Simulation summary

zincblende GeSi [F-43m], O at an interstitial site (O_i), ordered model, charge q = 0 by r²SCAN (remark: rough, as an atom is too loosely held to be harmonic) => stretching force constant between O and Si (the nearest Si) 29.5 eV/Å², stretching force constant between O and Ge (the nearest Ge) 19.4 eV/Å², stretching force constant between O and Ge (the 2nd nearest Ge) 1.4 eV/Å², stretching force constant between O and Si (the 2nd to 3rd nearest Si) 1.1 eV/Å²